{"compound": "SnAgAuPd₂", "space_group": "P3m1, trigonal", "method": "PBEsol", "compression modulus [GPa]": 128}
{"compound": "AgNb₂", "space_group": "P4/nmm, tetragonal", "method": "r2SCAN", "volumetric mass density [g cm⁻³]": 9.132, "average nearest-neighbor distance [Å]": 2.832, "lattice parameter along the a axis [Å]": 3.355, "unit cell dimension c [Å]": 9.488, "mean distance between the silver site and the 14 closest atoms [Å]": 3.031}
{"compound": "HgSn₃Pb₂S₆", "space_group": "Cm, monoclinic", "method": "rVV10", "remark": "doubtful: it includes the strain energy of another functional's geometry", "formation energy per atom [eV per atom]": -0.52}
{"compound": "Cu₂ScLuO₂Se₂", "space_group": "P4mm, tetragonal", "method": "PBEsol+U+D3(BJ)-ATM", "static dielectric constant": 21.5}
{"compound": "SrPdH4", "space_group": "Immm", "system": "+4.5% shear strain between [001] and [100]", "method": "LDA", "strain energy [meV atom⁻¹]": 1.038, "shearing stress [GPa]": 0.643}
{"compound": "Ga₂Zn₂YSr", "space_group": "P-3m1, trigonal", "method": "LDA", "cell volume per atom [A^3/atom]": 20.9}
{"compound": "PdMoTi₄", "space_group": "P4/mmm, tetragonal", "method": "r2SCAN", "cell volume per atom [A^3/atom]": 16.0}
{"compound": "K2CdSnBr6", "space_group": "R3", "method": "r2SCAN", "static dielectric constant": 16.8}
{"compound": "marcasite-type OsAs₂", "method": "BLYP", "remark": "doubtful: it includes the strain energy of another functional's geometry", "formation energy per atom [eV per atom]": 0.00}
{"compound": "SnIn₂S", "space_group": "R-3m, rhombohedral", "method": "PET-MAD-S 1.6 (machine-learned potential)", "formation energy per atom [eV per atom]": -0.19}
{"compound": "Ba2LaBiO6", "space_group": "C2/m", "system": "-3% uniaxial strain along [010]", "method": "HSE06", "lattice parameter along the a axis [Å]": 10.73, "b [Å]": 6.002, "unit cell dimension c [Å]": 6.315, "volumetric mass density [g cm⁻³]": 7.166, "average nearest-neighbor distance [Å]": 2.242, "shortest center-to-vertex distance in the La coordination polyhedron [Å]": 2.344}
{"compound": "SnPdTi₆", "space_group": "Pm-3, cubic", "method": "PBEsol", "remark": "without LO-TO splitting", "highest-frequency Γ mode without LO–TO splitting [cm^-1]": 319}